Computed values

α-MoO$_{3}$ [Pnma], substitutional B impurity at the Mo site
functional: HSE
closest boron–oxygen distance, charge state +2: 1.40 Å
displacement of B from the lattice site in charge state +2: 1.86 Å
closest boron–oxygen distance, charge state +1: 1.34 Å
displacement of B from the lattice site in charge state +1: 1.55 Å
closest boron–oxygen distance, charge state 0: 1.44 Å
displacement of B from the lattice site in charge state 0: 1.00 Å